| Crystal | Space group | Functional | Remark | Average Mn-site bond length (first coordination sphere) [Å] |
|---|---|---|---|---|
| LaYMn2CSi2 | Cm, no. 8 | DFT (r2SCAN) | - | 1.809 |
| H8Mn3P2O12 | P21/c, no. 14 | hybrid DFT (HSE06) | not the ground state | 2.192 |
| magnesium manganese tin oxide MgMn2Sn2O5 | Cm, no. 8 | DFT-PBEsol | not the ground state | 2.053 |